DFT results

Formula  Space group  Case  Functional  Remark  Result
grain boundary diffusion of C along the Σ5 (310)[001] symmetric tilt grain boundary in fcc Ir  -  -  r²SCAN  this method missed its lab check  activation energy Q for diffusion parallel to [001], incl. any defect formation 0.75 eV; activation energy Q for diffusion parallel to [1-30], incl. any defect formation 1.03 eV; activation energy in the easiest direction minus the bulk value -0.80 eV; segregation-corrected activation energy difference, Qgb + E_seg − Q_bulk (easiest direction) -2.72 eV
tungsten  Im-3m  Sn randomly substituted for W, N_defects/N_sites = 3.0/100, static ions, directional average  LDA + Kubo-Greenwood on PBEsol geometries  spin-orbit coupling, which is left out, would probably raise it  residual (zero-temperature) resistivity 24.7 uOhm cm; residual resistivity per unit defect concentration 8.2 μΩ cm per % of sites
bixbyite indium(III) oxide  Ia-3  Ga_In-V_In complex, 6-fold O-coordinated In site (mean distance 2.19 Å) and 6-fold O-coordinated In site (mean distance 2.19 Å), total magnetic moment 1 μB for q = -2 and 0 μB for q = -3, metastable configuration for q = -3  HSE06  one charge is never the lowest (negative U); the carrier changes its orbital on the way; the host also self-traps holes; from an extrapolated curve; such barriers missed their lab check, and real ones can be far lower  classical thermal barrier for hole capture from the 1D configuration-coordinate model, starting charge state -3 0.25 eV
Cl-covered GaN(10-10) at a coverage of 4.1 Cl atoms/nm², starting from the clean surface  -  in-plane supercell area: 0.99 nm2  r2SCAN+rVV10  -  shift of the vacuum level from the unmodified surface, relative to the potential deep in the slab 0.92 eV
formation of [Ca(C6H5O7)(OH)(H2O)3]²⁻ from [Ca(C6H5O7)(H2O)5]⁻ in water with release of H2O and H⁺  -  ligand, in any protonation state: citrate  r2SCAN-D4/SMD//B3LYP-D4 with no outer waters and a literature proton hydration energy  the same calculation in ωB97M-V/SMD missed its lab check; the method's mean absolute error on like measurements is 4.0 log units  acid ionization constant (pK_a) at 25 °C 16.5
interstitial O atom in the vicinity of the a-HfO2/a-Al2O3 interface  -  0.1 Å into amorphous Al2O3 from interface 2, bonded to 1 Al + 2 Hf + 1 O at charge 0 and to 1 Al + 2 Hf at charge -2  HSE06  one site in one model; a metastable level; not converged with the cell's size; this method missed its lab check; includes rebonding  mass-weighted displacement ΔQ between charge states 0 and -1 5.3 amu^½ Å
hydroxylated monoclinic HfO2(-111), with 2.3 terminal OH and 2.3 bridging OH per nm²  -  surface O atom (bonded to Hf, and to Zr of the adsorbate; 0.1 Å above the adsorbate-free surface's top heavy atom) beside the adsorbed product of the step O-H* + O-Zr(OH)3* → (O)2Zr(OH)2* + H2O (earlier: ZrCl4 binds at O-H and loses Cl as HCl, then H2O replaces the grafted group's Cl with OH, releasing HCl (three times)), coverage 0.76 per nm²  PBEsol ΔSCF on r2SCAN+rVV10 geometries  its lab check passed, but had no case like this; the product may have lower forms  O 1s core ionization energy (relative to the vacuum level of the surface with no adsorbate, calibrated using one experimental peak) 535.16 eV; ΔBE(O 1s) vs. the substrate peak -0.19 eV
Hf0.5Zr0.5O2:Pr (Pca2₁, 6.25% cation-site substitution, 1.56% of O sites vacant for charge balance)  -  zero stress, single Hf15Zr15Pr2O63 SQS, homogeneous polarization switching via the tetragonal phase  r2SCAN+rVV10  the tetragonal structure is distorted; 4f levels left out  saddle-point volume per cation site 34.21 Å3; computed bandgap energy (at the transition state) 4.2 eV
AlAs (space group F-43m) doped with 6.8×10²⁰ cm⁻³ Ge occupying 3.12% of the As sublattice  -  periodic dopants in the neutral charge state, lattice vectors of the r2SCAN-relaxed undoped host, spin-orbit effects omitted  HSE06 on r2SCAN geometries  not checked against measurements  mean energy of the majority-spin Ge p level in the valence band (above the valence band edge) -0.75 eV; bottom of the majority-spin Ge p level in the valence band (above the valence band edge) -0.75 eV; top of the majority-spin Ge p level in the valence band (above the valence band edge) -0.75 eV; filling of the majority-spin Ge p level in the valence band 100 %; share on Ge of the majority-spin Ge p level in the valence band 27 %
S substituting for Co at the coincidence interface of B20 CoSi(001) with Ta-terminated WC-type TaN(0001)  -  substitutional at the Co site under greatest compression, 1.54 nm² per solute, 8:21 supercell matching, rotation 0°, in-plane strain in TaN of -0.5% and -1.5%  r²SCAN  not checked against measurements; an idealized interface, with no sites tried inside the TaN; r2SCAN probably overstates its magnetism; the host has moments that may be an artifact; the interface was relaxed in a higher electronic state; the solute relaxes over 1 Å off that site  segregation energy from substitutional solution in the CoSi bulk (negative when the solute is bound) -1.28 eV
amorphous GaZnO_x (Ga/Zn = 5/1)  -  O atom (neighbours Ga at 1.81 Å (which has 4 O), Ga at 1.82 Å (4 O), Zn at 2.07 Å (4 O); 3.41 Å from the defect) at an O vacancy (charge 0; the missing O was bonded to 2 Ga and 1 Zn; nearest metals Ga at 1.2 Å, Ga at 1.6 Å, Zn at 2.5 Å, Ga at 3.1 Å and Ga at 3.3 Å), 1 eV broadening, energies calibrated against the measured ZnO peak  LAK with a full core hole on r2SCAN geometries  not checked against measurements; a learned potential made the glass  O K-edge XANES peak cross-section (only peak) 1.09 Mb
the reaction Rh(hfac)(CO)2* → Rh(hfac)(CO)* + CO* on Rh(111) precovered with 7.6 O per nm²  -  1.57 nm² cell, hfac: hexafluoroacetylacetonate  harmonic transition-state theory on rev-vdW-DF2  this method missed its lab check on clean surfaces' barriers; the layer has a lower arrangement that the search missed; the layer rearranges into a higher form than its reference, and a lower one may exist; the search may have missed a lower arrangement of the layer; may be too fast, as any rise to the separated fragments isn't counted  decadic logarithm of the reactive sticking coefficient at 300 °C in the absence of blocking by the layer 0.0
diamond cubic silicon  -  Ge_Si-Se_Si complex, charge +1, spin 1/2, about C3v symmetry, nucleus: Si with 3 Si at 2.34 to 2.35 Å and 1 Se at 2.51 Å, 4.21 Å from the atom with the most spin, mean of 3 alike  PBEsol on HSE06 geometries  probably depends on the cell's size  Voronoi spin population of the atom 0.087 electrons
the reaction Ti(N(CH3)2)2Cl2* → Ti(CH3NCH2)(N(CH3)2)Cl2* + H* on Al-terminated Al3Ti(110) precovered with 2.9 N(CH3)2 per nm²  -  1.4 nm² cell  r2SCAN+rVV10//rev-vdW-DF2  the same calculation in rev-vdW-DF2 missed its lab check on clean surfaces' barriers; the layer rearranges into a higher form than its reference, and a lower one may exist; may include the slab's own magnetism; the program warned about an electronic state  activation energy from the adsorbed reactant 1.40 eV
low-density amorphous InGaZnO4 (5.53 g/cm³)  -  O atom (of a hydroxyl; neighbours In at 2.09 Å (which has 5 O), In at 2.18 Å (5 O); H at 0.968 Å; 0.97 Å from the defect) at interstitial H (charge +1; as a hydroxyl; nearest metals In at 2.5 Å, In at 2.6 Å, Ga at 2.9 Å, In at 3.2 Å and In at 3.5 Å), 1 eV broadening, energies calibrated against the measured ZnO peak  LAK with a full core hole on r2SCAN geometries  not checked against measurements; a learned potential made the glass  cross section at the 1st of 3 maxima in the O K-edge NEXAFS spectrum 1.22 Mb; cross section at the 2nd of 3 maxima in the O K-edge NEXAFS 0.75 Mb; O K-edge absorption cross section at the 3rd of 3 peaks 0.57 Mb
perovskite BaTiO3 with 1 Mg for Ti and 2 La for Ba in 8 formula units  -  lowest arrangement found, stress-free, space group Cm  r2SCAN+rVV10  not checked against measurements  effective coordination number (ECoN) of La 10.9; largest deviation of La from its ideal lattice site 0.23 angstrom; average Ti bond length 1.953 angstrom; shortest Ti bond length 1.854 angstrom; effective coordination number (ECoN) of Ti 5.5; largest deviation of Ti from its ideal lattice site 0.18 angstrom